- Ga2AlAsTe3 (Pc, monoclinic): r2SCAN+rVV10 shear modulus 27 GPa, Young's modulus 68 GPa
- Ti5Sb (Cmmm, orthorhombic): r2SCAN shear modulus 51 GPa, Young's modulus 132 GPa
- Y3ZrO6 (R-3, rhombohedral): r2SCAN+rVV10 shear modulus 62 GPa, Young's modulus 164 GPa
- Cs2KBi2Br9 (P-3m1, trigonal): r2SCAN+rVV10 shear modulus 7 GPa, Young's modulus 19 GPa